DFT results

According to r²SCAN+rVV10, CoAsO4 in C2/m (remark: doubtful) has a harmonic average of the effective mass of holes over crystal directions of 4.018 m_0.
At the DFT (PBEsol) level, orthorhombic Ca$_3$SeC$_3$ in Cmmm, orthorhombic shows a harmonic average of the effective mass of holes over crystal directions of 0.862 m_0, a modulus of rigidity (Hill average) of 25.53 GPa, a Young's modulus (Voigt–Reuss–Hill average) of 67.00 GPa, a ν$_{VRH}$ of 0.312 and a longitudinal acoustic velocity (polycrystalline average) of 5.873 km/s.
According to DFT (PBEsol), Ca5Bi2O2 in P4/mmm has a harmonic average of the effective mass of holes over crystal directions of 0.175 m_0, a modulus of rigidity (Hill average) of 34.40 GPa, a Young's modulus (Voigt–Reuss–Hill average) of 85.30 GPa, an elastic stiffness c11 of 89.53 GPa, an elastic stiffness c12 of 53.67 GPa and an elastic stiffness c13 of 25.18 GPa.
At the DFT (PBEsol) level, rhombohedral zinc cadmium tin oxide ZnCdSn$_2$O$_6$ in R3, rhombohedral shows a harmonic average of the effective mass of holes over crystal directions of 2.070 m_0, a modulus of rigidity (Hill average) of 73.47 GPa, a Young's modulus (Voigt–Reuss–Hill average) of 193.3 GPa, a largest normal-mode wavenumber at the simulation cell's Brillouin-zone center of 672.6 cm⁻¹, a ZnSnO$_3$–CdSnO$_3$ mixing energy (R3c endmembers as reference) of 12.50 meV atom⁻¹ and a ν$_{VRH}$ of 0.315.